Zr2Si3C5 [#156]; PET-OMat-S (machine-learned potential) (remark: without LO-TO splitting); top optical phonon 850 cm⁻¹
Fe3CoPtNi [P3m1]; GGA-PBE; net moment 1.72 μB per atom
Ca2TiSnO6 [#25]; GGA-PBEsol; energy of formation -2.72 eV per atom
VAsO5 [#31], (001) plane strained biaxially by -2.25%; PBE+D3(BJ); lattice constant a 3.515 Å; lattice constant b 4.568 Å; lattice constant c 11.18 Å; density 3.808 g/cm³; mean distance to the nearest neighbour 1.712 Å; shortest distance from O to its first shell of neighbours 1.585 Å
Al3NPAs [P3m1], +0.75% uniaxial strain along [0001]; HSE03; calculated band gap 0.00 eV
LiGaO2 [#194]; GGA-PBE; density 4.027 g/cm³; mean distance to the nearest neighbour 1.838 Å; lattice constant a 3.032 Å; lattice constant c 11.25 Å; mean distance from the Li site to its 2 nearest neighbours 1.772 Å [experiment: LiGaO2 (orthorhombic, point group mm2, Pna21): density 4.187 g/cm³ (single crystal)]
CsCl-type NiMn; GGA-PBE; net moment 2.21 μB per atom
Pt2GeSi [#4]; rev-vdW-DF2; density of states within about 0.2 eV of the Fermi level 0.231 states/eV per atom